C7H13ClN2O (space group P-1); r2SCAN+rVV10; electron effective mass me* (3° off the b-axis): 2.8 mₑ